DFT results

* AgNi(SO4)2 (space group No. 12): r2SCAN+U shifted to the HSE06 gap real part of the refractive index for E ∥ b at 589 nm 1.47, 589 nm refractive index along an indicatrix axis inclined at 16° to a 2.04, index of refraction at 589 nm for light polarized 20° from the c-axis 2.67
* Pb3IrO7 (lead iridium oxide) (space group No. 63): r2SCAN shifted to the HSE06 gap real part of the refractive index for E ∥ a at 589 nm 2.35, real part of the refractive index for E ∥ b at 589 nm 2.92, refractive index n in the crystallographic c direction at λ = 589 nm 2.61
* FrKS (francium potassium sulfide) (space group No. 129): r2SCAN+rVV10 shifted to the HSE06 gap real part of the refractive index at 589 nm with the electric field perpendicular to c 2.00, refractive index n in the crystallographic c direction at λ = 589 nm 2.06
* Na3UF7 (sodium uranium fluoride) (space group No. 8): r2SCAN+U shifted to the HSE06 gap 589 nm refractive index along an indicatrix axis inclined at 19° to a 1.43, refractive index at 589 nm in a direction 11° from the b axis 1.44, index of refraction at 589 nm for light polarized 18° from the c-axis 1.45
* Cs3Bi2Cl9 (cesium bismuth chloride) (space group No. 164): r2SCAN shifted to the HSE06 gap + spin-orbit coupling real part of the refractive index at 589 nm with the electric field perpendicular to c 2.06, refractive index n in the crystallographic c direction at λ = 589 nm 2.07
* C10H4Cl8N2Zn (space group No. 102): r2SCAN+rVV10 shifted to the HSE06 gap real part of the refractive index at 589 nm with the electric field perpendicular to c 1.88, refractive index n in the crystallographic c direction at λ = 589 nm 1.81
* InCrF4 (indium chromium fluoride) (space group No. 12): r2SCAN+U+rVV10 shifted to the HSE06 gap 589 nm refractive index along an indicatrix axis inclined at 47° to a 1.82, index of refraction at 589 nm for light polarized 37° from the c-axis 1.88, real part of the refractive index for E ∥ b at 589 nm 2.20
* C12H11NO3 (space group P-1): r2SCAN+rVV10 shifted to the HSE06 gap 589 nm refractive index along an indicatrix axis inclined at 21° to a 1.63, index of refraction at 589 nm for light polarized 43° from the c-axis 1.86, index of refraction at 589 nm for light polarized 49° from the c-axis 1.91
* SrSc2O4 (strontium scandium oxide) (space group No. 63): r2SCAN shifted to the HSE06 gap real part of the refractive index for E ∥ a at 589 nm 2.02, real part of the refractive index for E ∥ b at 589 nm 2.00, refractive index n in the crystallographic c direction at λ = 589 nm 2.00
* K5HBr4 (space group No. 139): r2SCAN+rVV10 shifted to the HSE06 gap real part of the refractive index at 589 nm with the electric field perpendicular to c 1.64, refractive index n in the crystallographic c direction at λ = 589 nm 1.63
* Sc2SnS4 (scandium tin sulfide) (space group No. 63): r2SCAN shifted to the HSE06 gap real part of the refractive index for E ∥ a at 589 nm 3.34, real part of the refractive index for E ∥ b at 589 nm 3.26, refractive index n in the crystallographic c direction at λ = 589 nm 3.18
* FeIF3 (space group No. 14): r2SCAN+U shifted to the HSE06 gap real part of the refractive index for E ∥ b at 589 nm 1.66, index of refraction at 589 nm for light polarized 46° from the c-axis 1.92, 589 nm refractive index along an indicatrix axis inclined at 10° to a 2.25